r²SCAN predicts that Zr12AgAl3 (space group P4/mmm) has a line resistivity at 8 nm linewidth and 300 K (square cross-section, r2SCAN with any spin-orbit coupling correction) of 106.0 uOhm cm, a τ_Drude (300 K, r2SCAN, SOC-corrected where applicable) of 5.8 fs, an electron-phonon resistivity at 77 K in the Ziman approximation of 16.00 uOhm cm, a plasma energy ħω_p calculated with r2SCAN, including any SOC shift of 3.06 eV, a (1/ρ)(dρ/dT) of the phonon-limited resistivity at 300 K in r2SCAN with any SOC correction of 0.354 % per K and a r2SCAN electrical resistivity anisotropy ratio (max/min, including any SOC correction) of 1.08.
an optimally tuned hybrid with spin-orbit coupling gives KReO4 (space group I41/a) a theoretical band gap of 7.16 eV.
r²SCAN predicts that SiPN3 (space group P21) has a modulus of rigidity (G) of 117 GPa and a Young's modulus (Y) of 277 GPa.
r²SCAN gives Y6Ir2O (space group P21/c) a ΔEf of -1.22 eV atom⁻¹.
r²SCAN gives ScHf2Sn (space group Cmcm) a modulus of rigidity (G) of 51 GPa and a Young's modulus (Y) of 130 GPa.
DD-r2SCANH with spin-orbit coupling predicts that ScInS3 (space group I41/amd) has a minimum direct energy gap less the fundamental gap with the dielectric-dependent hybrid DD-r²SCANH of 0.00 eV.
Boltzmann equation in r2SCAN predicts that Ti2SnO6 (space group P-31m) has a relative coherence contribution to the lattice thermal conductivity at 300 K (BTE, r2SCAN) of 7.47 %, a κL,max/κL,min at 300 K (r2SCAN, BTE) of 1.06, a lowest directional κL at 300 K (r2SCAN, phonon BTE) of 7.92 W m-1 K-1, a mean relative phonon linewidth at 300 K (BTE, r2SCAN) of 5.26 % and an avg. lattice thermal conductivity (LTC) at 300 K with the r2SCAN meta-GGA of 8.2 W m-1 K-1.
r²SCAN gives FeCo5Ga2 (space group P4/mmm) an average volume per atom of 11.5 Å³ per atom.
r²SCAN predicts that InOF (space group Fddd) has a ΔEf of -2.30 eV atom⁻¹.
r2SCAN with independent particles and HSE06's gap, at long wavelengths predicts that Ga2TeS2 (space group I41md) has a zero-frequency birefringence at the independent-particle level of 0.016 and an independent-particle refractive index in the long-wavelength limit of 2.45.
r²SCAN gives ordered FeGa0.25Al0.75 (space group Pmmm) a bulk modulus of 141 GPa.
Eliashberg theory (on r2SCAN's linear response, with PBEsol's spin-orbit correction) gives La4Ir3Ge (space group Pmm2) a Sommerfeld coefficient γ (r2SCAN, SOC-corrected where applicable) of 14.76 mJ/(mol K²), an anisotropic Migdal–Eliashberg critical temperature Tc (r²SCAN, SOC-corrected where applicable) of 0.6 K, an electron-phonon coupling constant λ of 0.50, a Tc (isotropic Migdal–Eliashberg) of 0.6 K, an intrinsic London penetration depth from r²SCAN, with any correction for spin-orbit coupling of 86 nm and a r2SCAN superconducting coherence length in the clean limit, including any spin-orbit correction of 592 nm.